First-principles data

With r2SCAN, we obtain for tetragonal TaNbO5 [#107] a theoretical band gap of 1.7 eV.
Calculations on Rb4PtPd [R-3m] (on the lattice of K4PtPd) with PBEsol0 yield a theoretical band gap of 1.8 eV.
With PBE, we obtain for rhombohedral La2HgSnO6 [#148] a theoretical band gap of 1.5 eV.
Calculations on cubic MnPtGa [#216] (lattice parameters set to MnPtSb values) with PBEsol yield a theoretical band gap of 0.0 eV.
Calculations on orthorhombic Ti2NF2Cl [#47] with PBE yield a theoretical band gap of 0.0 eV.
Calculations on orthorhombic ordered Ga0.2Al0.8P0.6As0.4 [#44] (+3% equibiaxial strain in (001)) with PBE0@PBE yield a theoretical band gap of 2.5 eV.
With HSE06+D3(BJ)-ATM, we obtain for cubic BaSrTiSnO6 [#216] (-4.5% equibiaxial strain in (001)) a theoretical band gap of 5.2 eV.
With PBE+D3(BJ), we obtain for In2TeSe [R3m] (remark: doubtful: the gap is so narrow that the bands may be crossed or inverted) a theoretical band gap of 0.0 eV.
With PBE, we obtain for orthorhombic Hf2ZrMoO8 [#38] a theoretical band gap of 0.8 eV.
Calculations on tetragonal Ni6SbS2 [#107] with LDA yield a theoretical band gap of 0.0 eV.
Calculations on orthorhombic MgSeO4 [#63] (+3% equibiaxial strain in (001), other strain components zero) with r2SCAN yield a theoretical band gap of 3.4 eV.
With rev-vdW-DF2, we obtain for orthorhombic La2FeAlO6 [#47] a theoretical band gap of 0.0 eV.
With HSE06@PBE, we obtain for orthorhombic Ga3PAsSb [#44] (+1% equibiaxial strain in (001)) a theoretical band gap of 1.0 eV.
With r2SCAN+D3(BJ), we obtain for HgBr2 [P42/nmc] (-2% biaxial strain in the (001) plane) a theoretical band gap of 1.7 eV. When unstrained HgBr2 (Cmc21) is measured, the band gap is 3.5 eV (end member of Hg(BrxI1-x)2).
With GW (G0W0 from PBE), we obtain for CsPbCl3 [R3m] (+1% biaxial strain in the (0001) plane, other dimensions held) a theoretical band gap of 3.3 eV.
With WC, we obtain for FeB-type TiSi (uniaxial strain ε = -3.6% along [100]) a theoretical band gap of 0.0 eV. Experiment gives unstrained TiSi (Pnma) a band gap of 0 eV (metallic, no gap).
With PBEsol, we obtain for tetragonal CuO [#131] (+1.2% equibiaxial strain in (001)) a theoretical band gap of 0.0 eV.
With PBE, we obtain for monoclinic Ti3PtSi4 [#6] (uniaxial strain ε = +1.5% along [010]) a theoretical band gap of 0.0 eV.
Calculations on SnSbCl [P3m1] with PBEsol yield a theoretical band gap of 0.0 eV.
Calculations on alpha-cristobalite-like CO2 with HSE06@PBE yield a theoretical band gap of 9.0 eV.
With B3LYP, we obtain for BaCaTi2O6 [P4/mmm] (+1% uniaxial strain along [110]) a theoretical band gap of 3.5 eV.
With GW (G0W0 from PBE), we obtain for orthorhombic HfSnO4 [#65] a theoretical band gap of 4.1 eV.
Calculations on trigonal AlSbO4 [#152] (-3% equibiaxial strain in (0001)) with PBE+D3 yield a theoretical band gap of 2.2 eV.
With HSE06@PBE, we obtain for orthorhombic Ga3PAs2 [#44] (uniaxial strain ε = -0.75% along [001]) a theoretical band gap of 1.4 eV.